First-principles data

Q: What does RPBE//r2SCAN+rVV10 give for the etch step (*O)3Si(OSi(CH3)3) + HCl(g) → (*O)3SiCl + Si(CH3)3(OH)(g) (HCl replacing OSi(CH3)3) on amorphous SiO2 surface with OSiMe3 and OH coverages of 2.1 and 2.1 nm⁻², respectively (at the Si that starts bonded to O at 1.59, O at 1.61, O at 1.65 and O at 1.65 Å, whose 1.59 Å bond breaks, 1.45 nm² cell) (remark: r2SCAN+rVV10 missed its lab check on barriers; a higher saddle may lie on the way; one patch of a glass that a learned potential made; one site of one small amorphous model; the saddle covers only a later part of the step)?
A: The activation energy from the adsorbed state is 1.88 eV and the transition state energy ETS referenced to the free reactants is 1.73 eV.